Calculated properties

With hybrid DFT (HSE06), we obtain for a substitutional Mg impurity at the Ti site (Mg(Ti)) in tetragonal SrTiO3 (I4/mcm) (charge -1, spin 1/2, about C1 symmetry, nucleus: Mg with 6 O at 2.02 to 2.10 Å, part of the defect, 2.1 Å from the atom with the most spin) (remark: this charge is never the stable one; some of the distortion may be the host's own; the isotropic part lacks core polarization) a principal ²⁵Mg hyperfine value (smallest in size) of -0.19 MHz, a principal ²⁵Mg hyperfine value (middle in size) of 1.13 MHz and a principal ²⁵Mg hyperfine value (largest in size) of 1.15 MHz. Calculations on the complex formed by a Mg vacancy and H at an interstitial site (V(Mg)–H(i)) in MgO (Fm-3m) (charge 0, spin 1/2, about C4v symmetry, nucleus: Mg with 6 O at 2.01 to 2.23 Å, 2.23 Å from the atom with the most spin) with hybrid DFT (HSE06) (remark: HSE06, which gave the structure, may spread the hole too far; the isotropic part lacks core polarization) yield a principal ²⁵Mg hyperfine value (smallest in size) of 4.01 MHz, a principal ²⁵Mg hyperfine value (middle in size) of 6.45 MHz and a principal ²⁵Mg hyperfine value (largest in size) of 6.45 MHz. With hybrid DFT (HSE06), we obtain for a substitutional Mg impurity at the In site (Mg(In)) in cubic In2O3 (charge +1, spin 1, on the In site with 6 O at a mean 2.19 Å, about C1 symmetry, nucleus: Mg with 6 O at 2.06 to 2.20 Å, part of the defect, 2.2 Å from the atom with the most spin) (remark: a lower, rearranged state exists; the isotropic part lacks core polarization) a principal ²⁵Mg hyperfine value (smallest in size) of 3.13 MHz, a principal ²⁵Mg hyperfine value (middle in size) of 3.18 MHz and a principal ²⁵Mg hyperfine value (largest in size) of 3.44 MHz. With hybrid DFT (HSE06), we obtain for a substitutional Mg impurity at the Si site (Mg(Si)) in 4H-SiC (4H polytype, charge 0, spin 1, on the quasi-cubic site of Si, about Cs symmetry, nucleus: Mg with 4 C at 2.06 to 2.15 Å, part of the defect, 2.15 Å from the atom with the most spin) (remark: the isotropic part lacks core polarization) a principal ²⁵Mg hyperfine value (smallest in size) of 7.72 MHz, a principal ²⁵Mg hyperfine value (middle in size) of 7.74 MHz and a principal ²⁵Mg hyperfine value (largest in size) of 13.0 MHz. With hybrid DFT (HSE06), we obtain for a substitutional Mg impurity at the Hf site (Mg(Hf)) in ordered Hf0.5Zr0.5O2 (Pc) (polar orthorhombic phase, Hf and Zr in alternate (001) planes, charge -1, spin 1/2, about C1 symmetry, nucleus: Mg with 6 O at 2.10 to 2.21 Å, part of the defect, 2.11 Å from the atom with the most spin) (remark: the isotropic part lacks core polarization) a principal ²⁵Mg hyperfine value (smallest in size) of 2.17 MHz, a principal ²⁵Mg hyperfine value (middle in size) of 2.93 MHz and a principal ²⁵Mg hyperfine value (largest in size) of 2.93 MHz. With hybrid DFT (HSE06), we obtain for the complex formed by a substitutional Mg impurity at the Al site and H at an interstitial site (Mg(Al)–H(i)) in corundum (Al2O3) (charge -1, spin 1/2, about C3 symmetry, nucleus: Mg with 1 H at 1.90 Å and 6 O at 1.99 to 2.07 Å, part of the defect, 1.9 Å from the atom with the most spin) (remark: this charge is never the stable one; the isotropic part lacks core polarization) a principal ²⁵Mg hyperfine value (smallest in size) of -0.09 MHz, a principal ²⁵Mg hyperfine value (middle in size) of 2.98 MHz and a principal ²⁵Mg hyperfine value (largest in size) of 2.98 MHz. Calculations on the complex formed by a substitutional Mg impurity at the Ga site and H at an interstitial site (Mg(Ga)–H(i)) in monoclinic Ga2O3 (charge +1, spin 1/2, on the Ga site with 6 O at a mean 2.00 Å, about C1 symmetry, nucleus: Mg with 6 O at 1.97 to 2.18 Å, part of the defect, 2.13 Å from the atom with the most spin) with hybrid DFT (HSE06) (remark: the isotropic part lacks core polarization) yield a principal ²⁵Mg hyperfine value (smallest in size) of 1.61 MHz, a principal ²⁵Mg hyperfine value (middle in size) of 2.48 MHz and a principal ²⁵Mg hyperfine value (largest in size) of 2.49 MHz. Calculations on the complex formed by a substitutional Mg impurity at the Si site and a substitutional N impurity at the O site (Mg(Si)–N(O)) in alpha-quartz SiO2 (P3221) (charge +1, spin 1, about C1 symmetry, nucleus: Mg with 4 O at 1.84 to 2.19 Å, part of the defect, 3.49 Å from the atom with the most spin) with hybrid DFT (HSE06) (remark: the isotropic part lacks core polarization) yield a principal ²⁵Mg hyperfine value (smallest in size) of -0.11 MHz, a principal ²⁵Mg hyperfine value (middle in size) of 0.20 MHz and a principal ²⁵Mg hyperfine value (largest in size) of 0.21 MHz.